Simulation summary

[HISS] Si, B on a lattice site complexed with a Si interstitial, total magnetization (μB): 1 for q = 0, 0 for q = -1 (remark: one charge is never the lowest (negative U); such values missed their lab check): classical (Franck-Condon) emission energy for radiative electron capture at charge 0 = 0.13 eV, vertical optical ionization energy, electron to the conduction band, initial charge state -1 = 0.70 eV, vertical transition energy for radiative hole capture, initial charge state -1 = 0.72 eV, vertical optical transition energy for hole ionization at q = 0 = 1.29 eV
[HSE06-D3(BJ)//r2SCAN+rVV10 with a ωB97M-V cluster correction] α-cristobalite SiO₂(101) with a surface NH₂ density of 4.9 nm⁻², etch step (*O)3Si(NH2) + HF(g) + HF(g) → (*O)2SiF(NH2) + *OH + HF(g) (HF breaking the Si-O back bond, with a second HF as the proton's relay), supercell cross-section 1.63 nm² (remark: r2SCAN+rVV10 missed its lab check on barriers; a higher saddle may lie on the way; the surface is metastable, as it has a lower form): energy barrier from the adsorbed reactants to the transition state = 1.57 eV, energy of the transition state with respect to the infinitely separated reactants = 0.24 eV, backward barrier from the surface-bound products = 0.38 eV
[RPBE//rev-vdW-DF2] overall reaction RuO₄(g) + (4/3) SiH₄(g) → Ru(s) + (4/3) SiO(g) + (8/3) H₂O(g) (remark: this method missed its lab check, putting depositions too far uphill): electronic energy change of the reaction, ΔE = -4.17 eV, reaction Gibbs energy at 200 °C with all gaseous species at partial pressures of 1 bar = -5.08 eV, reaction Gibbs energy at 300 °C with all gaseous species at partial pressures of 1 bar = -5.35 eV, reaction Gibbs energy at 400 °C with all gaseous species at partial pressures of 1 bar = -5.61 eV
[RPBE ΔSCF on r2SCAN+rVV10 geometries] bare Ir(111), surface Ir atom (bonded to 9 Ir, and to P of the adsorbate; 0.2 Å above the adsorbate-free surface's top heavy atom) beside intact adsorbed PCl3, coverage 0.98 per nm² (remark: its lab check passed, but had no case like this; at best metastable, as a reacted form is lower): Ir 4f7/2 BE (vs. E_F, one-point calibration to experiment) = 60.82 eV, Ir 4f7/2 binding energy shift relative to the substrate peak = 0.01 eV